DFT results

Calculations on monolayer MoSe2 on Cu(110) with r2SCAN+rVV10 with HSE06 band edges (remark: this method failed a lab check: a barrier's change between two contacts, against spectra) yield an electron barrier of 0.593 eV and a hole barrier of 1.21 eV. With r2SCAN+rVV10 with HSE06 band edges, we obtain for Ta(110) on a CuInS2(101) substrate (remark: this method failed a lab check: a barrier's change between two metals on one substrate) an electron barrier of 0.255 eV and a hole barrier of 0.933 eV.